When interstitial iron (Fe$_{i}$) in ordered Hf$_{0.5}$Zr$_{0.5}$O$_{2}$ (P$\bar{1}$) (ordered alloy) is calculated with DFT-HSE06 (remark: a lower state may be missing; less sure for a partly filled d or f shell; the host's gap may be too narrow; this method missed its lab check), the acceptor ionization energy (0/-1) is 4.98 eV and the (0/-1) acceptor level below the conduction band is 0.47 eV.